Computed values

Compound	Space group	Functional	Result	lab value
C40 NbSi₂	P6₂22, no. 180	r²SCAN	net magnetic moment 0.00 μB/atom	-
β-SnWO₄	-	PBE0	calculated least direct gap 5.70 eV; density 5.63 g/cm³	optical gap = 2.91 eV (β, powder, microcubes)